Simulation summary

We ran PBE0-D3(BJ)//ωB97X-D3(BJ) on the gas-phase DEA channel SiF$_{3}$(NH$_{3}$) + e⁻ → SiF$_{2}$(NH$_{3}$)⁻ (as loosely bound fragments) + F (remark: not checked against measurements) and found that its minimum energy thermochemically required for the reaction at 0 K is 4.29 eV.

We ran ωB97M-V//ωB97X-D3(BJ) on the loss of O⁻ from SbOBr$_{2}$ on gas-phase electron attachment to leave neutral SbBr$_{2}$ (remark: not checked against measurements) and found that its minimum energy thermochemically required for the reaction at 0 K is 1.42 eV.

We ran PBE0-D3(BJ)//ωB97X-D3(BJ) on the gas-phase dissociative ionization e⁻ + AlMe2(OAc) → AlMe(OAc) + CH3⁺ + 2 e⁻ (remark: not checked against measurements) and found that its minimum energy thermochemically required for the reaction at 0 K is 13.54 eV.

We ran CCSD(T)//ωB97X-D3(BJ) on the gas-phase dissociative ionization e⁻ + SiMe2(nBu) → SiMe(nBu) + CH3⁺ + 2 e⁻ (remark: not checked against measurements) and found that its minimum energy thermochemically required for the reaction at 0 K is 12.49 eV.

We ran ωB97M-V//ωB97X-D3(BJ) on the gas-phase dissociative electron attachment e⁻ + PMe2(OtBu) → PMe2⁻ + OtBu (remark: not checked against measurements) and found that its minimum energy thermochemically required for the reaction at 0 K is 3.10 eV.

We ran B2GP-PLYP-D3(BJ)//ωB97X-D3(BJ) on the electron-induced loss of a singly charged oxygen cation from gas-phase ClCO leaving neutral CCl and 2 free electrons (remark: not checked against measurements) and found that its minimum energy thermochemically required for the reaction at 0 K is 20.87 eV.

We ran PBE0-D3(BJ)//ωB97X-D3(BJ) on the gas-phase ion-pair formation e⁻ + SiHMe3 → SiHMe2⁺ + CH3⁻ + e⁻ (remark: not checked against measurements) and found that its minimum energy thermochemically required for the reaction at 0 K is 10.58 eV.

When the gas-phase dissociative ionization e⁻ + SnMe3(acac) → SnMe3 + acac⁺ (rearranged) + 2 e⁻ (acac: acetylacetonato) is calculated with B2GP-PLYP-D3(BJ)//ωB97X-D3(BJ) (remark: not checked against measurements), the minimum energy thermochemically required for the reaction at 0 K is 11.70 eV.

When the gas-phase DEA reaction AlCl2(SH) + e⁻ → AlCl(SH)⁻ + Cl is calculated with ωB97M-V//ωB97X-D3(BJ) (remark: not checked against measurements), the minimum energy thermochemically required for the reaction at 0 K is 2.82 eV.

We ran PBE0-D3(BJ)//ωB97X-D3(BJ) on gas-phase negative ion formation via e⁻ + VBr$_{3}$ → VBr$_{2}$⁻ + Br (remark: not checked against measurements) and found that its minimum energy thermochemically required for the reaction at 0 K is 1.04 eV.

We ran PBE0-D3(BJ)//ωB97X-D3(BJ) on the gas-phase dissociative electron attachment e⁻ + MnOBr → MnO + Br⁻ (remark: not checked against measurements) and found that its minimum energy thermochemically required for the reaction at 0 K is -0.12 eV.

When the gas-phase dissociative electron attachment e⁻ + Co(CO)2(NO) → Co(CO)(NO)⁻ + CO is calculated with ωB97M-V//ωB97X-D3(BJ) (remark: not checked against measurements; unsure, as CCSD(T) disagrees; spin-contaminated), the minimum energy thermochemically required for the reaction at 0 K is -0.29 eV.

We ran PBE0-D3(BJ)//ωB97X-D3(BJ) on the reaction WSF(g) + e⁻ → WF⁺(g) + S⁻(g) + e⁻ (remark: not checked against measurements) and found that its minimum energy thermochemically required for the reaction at 0 K is 11.62 eV.

We ran B2GP-PLYP-D3(BJ)//ωB97X-D3(BJ) on the gas-phase dissociative ionization e⁻ + BiCl → Bi + Cl⁺ + 2 e⁻ (remark: not checked against measurements) and found that its minimum energy thermochemically required for the reaction at 0 K is 15.94 eV.

When the gas-phase ion-pair formation e⁻ + ZnEtI → ZnEt⁺ + I⁻ + e⁻ is calculated with B2GP-PLYP-D3(BJ)//ωB97X-D3(BJ) (remark: not checked against measurements), the minimum energy thermochemically required for the reaction at 0 K is 7.43 eV.

When the gas-phase dissociative electron attachment e⁻ + TiF3(NMe2) → TiF2(NMe2) + F⁻ is calculated with PBE0-D3(BJ)//ωB97X-D3(BJ) (remark: not checked against measurements), the minimum energy thermochemically required for the reaction at 0 K is 2.49 eV.

We ran r2SCAN-D4//ωB97X-D3(BJ) on the gas-phase dissociative electron attachment e⁻ + GaCl2I → GaClI⁻ + Cl (remark: not checked against measurements) and found that its minimum energy thermochemically required for the reaction at 0 K is 0.99 eV.

We ran B2GP-PLYP-D3(BJ)//ωB97X-D3(BJ) on the loss of O⁻ from ReO$_{3}$ on gas-phase electron attachment to leave neutral ReO$_{2}$ (remark: not checked against measurements) and found that its minimum energy thermochemically required for the reaction at 0 K is 5.36 eV.

When the reaction TeO$_{2}$(g) + e⁻ → TeO⁺(g) + O⁻(g) + e⁻ is calculated with B2GP-PLYP-D3(BJ)//ωB97X-D3(BJ) (remark: not checked against measurements), the minimum energy thermochemically required for the reaction at 0 K is 11.54 eV.

We ran CCSD(T)//ωB97X-D3(BJ) on the loss of Cl⁻ from SnCl$_{2}$(NH$_{2}$)$_{2}$ on gas-phase electron attachment to leave neutral SnCl(NH$_{2}$)$_{2}$ (remark: not checked against measurements) and found that its minimum energy thermochemically required for the reaction at 0 K is 0.30 eV.

When the loss of Br⁻ from BBr$_{3}$ on gas-phase electron attachment to leave neutral BBr$_{2}$ is calculated with r2SCAN-D4//ωB97X-D3(BJ) (remark: not checked against measurements), the minimum energy thermochemically required for the reaction at 0 K is 0.80 eV.

When the gas-phase ion-pair formation e⁻ + NbCl4(NCO) → NbCl4⁺ + NCO⁻ + e⁻ is calculated with r2SCAN-D4//ωB97X-D3(BJ) (remark: not checked against measurements), the minimum energy thermochemically required for the reaction at 0 K is 7.55 eV.

When the gas-phase dissociative ionization e⁻ + SiF2(OMe) → SiF(OMe)⁺ + F + 2 e⁻ is calculated with CCSD(T)//ωB97X-D3(BJ) (remark: not checked against measurements), the minimum energy thermochemically required for the reaction at 0 K is 14.02 eV.

We ran B2GP-PLYP-D3(BJ)//ωB97X-D3(BJ) on the gas-phase dissociative ionization e⁻ + Mo(PhEt)(CO)3 → Mo(CO)3⁺ + PhEt + 2 e⁻ (PhEt: ethylbenzene) (remark: not checked against measurements) and found that its minimum energy thermochemically required for the reaction at 0 K is 11.28 eV.

We ran r2SCAN-D4//ωB97X-D3(BJ) on the gas-phase dissociative ionization e⁻ + GaBr3(NHMe2) → GaBr2(NHMe2)⁺ + Br + 2 e⁻ (remark: not checked against measurements) and found that its minimum energy thermochemically required for the reaction at 0 K is 10.19 eV.

We ran B2GP-PLYP-D3(BJ)//ωB97X-D3(BJ) on the gas-phase dissociative electron attachment e⁻ + GeH3(NHtBu) → GeH3 + NHtBu⁻ (remark: not checked against measurements) and found that its minimum energy thermochemically required for the reaction at 0 K is 2.62 eV.

When the electron-induced loss of a singly charged chlorine cation from gas-phase SO$_{2}$Cl leaving neutral SO$_{2}$ and 2 free electrons is calculated with r2SCAN-D4//ωB97X-D3(BJ) (remark: not checked against measurements), the minimum energy thermochemically required for the reaction at 0 K is 13.91 eV.

When the gas-phase ion-pair formation e⁻ + SnMe2(vinyl) → SnMe(vinyl)⁺ + CH3⁻ + e⁻ is calculated with ωB97M-V//ωB97X-D3(BJ) (remark: not checked against measurements), the minimum energy thermochemically required for the reaction at 0 K is 9.24 eV.

When the reaction HfHCl(g) + e⁻ → HfH⁺(g) + Cl⁻(g) + e⁻ is calculated with ωB97M-V//ωB97X-D3(BJ) (remark: not checked against measurements; spin-contaminated), the minimum energy thermochemically required for the reaction at 0 K is 8.38 eV.

When the gas-phase dissociative ionization e⁻ + SnF4(py) → SnF4⁺ + pyridine + 2 e⁻ (py: pyridine) is calculated with B2GP-PLYP-D3(BJ)//ωB97X-D3(BJ) (remark: not checked against measurements), the minimum energy thermochemically required for the reaction at 0 K is 15.59 eV.

We ran B2GP-PLYP-D3(BJ)//ωB97X-D3(BJ) on the gas-phase dissociative ionization e⁻ + Ta(NEtMe)3 → Ta(NEtMe)2⁺ (rearranged) + NEtMe + 2 e⁻ (remark: not checked against measurements; a ground state's spin is unsure) and found that its minimum energy thermochemically required for the reaction at 0 K is 9.25 eV.

We ran PBE0-D3(BJ)//ωB97X-D3(BJ) on the reaction AsOI(g) + e⁻ → AsI⁺(g) + O⁻(g) + e⁻ (remark: not checked against measurements) and found that its minimum energy thermochemically required for the reaction at 0 K is 11.90 eV.